Calculated properties

HSE run on orthorhombic FNZr [Pmmn, no. 59] finished: p-type Fermi surface complexity factor calculated with the HSE06 hybrid functional = 3.2, minimum effective mass of holes over all directions at the HSE06 level = 0.40 m_0, HSE06-calculated hole mass m_h along the highest-mass direction = 36.44 m_0, minimum vertical separation between the two highest valence bands near the VBM (HSE06) = 1.17 eV, assured hole complexity factor calculated with the HSE06 hybrid functional = 2.5, assured m*_DOS,h (HSE06) = 1.40 m_0
HSE run on CsAgTe [P63/mmc], carriers: both finished: p-type Fermi surface complexity factor calculated with the HSE06 hybrid functional = 2.1, assured hole complexity factor calculated with the HSE06 hybrid functional = 2.1, minimum vertical separation between the two highest valence bands near the VBM (HSE06) = 0.00 eV, average effective mass of the heavier carrier (HSE06) = 0.24 m_0
HSE run on trigonal O8PtS2 [P-3, no. 147] finished: p-type Fermi surface complexity factor calculated with the HSE06 hybrid functional = 2.3, minimum effective mass of holes over all directions at the HSE06 level = 3.13 m_0, HSE06-calculated hole mass m_h along the highest-mass direction = 4.48 m_0, minimum vertical separation between the two highest valence bands near the VBM (HSE06) = 0.29 eV, assured hole complexity factor calculated with the HSE06 hybrid functional = 2.2, assured m*_DOS,h (HSE06) = 5.21 m_0
HSE run on monoclinic Hg3O6V2 [C2/m, no. 12] finished: p-type Fermi surface complexity factor calculated with the HSE06 hybrid functional = 3.2, minimum effective mass of holes over all directions at the HSE06 level = 0.58 m_0, HSE06-calculated hole mass m_h along the highest-mass direction = 7.04 m_0, minimum vertical separation between the two highest valence bands near the VBM (HSE06) = 1.73 eV, assured hole complexity factor calculated with the HSE06 hybrid functional = 3.2, assured m*_DOS,h (HSE06) = 1.81 m_0